{"compound": "[TeOF4]2− in water", "system": "five-coordinate square pyramid, singlet state", "method": "ωB97M-V/SMD//B3LYP-D4 with no outer waters", "Te-F bond order (Wiberg)": 0.36, "Te–oxo Wiberg bond index": 1.12}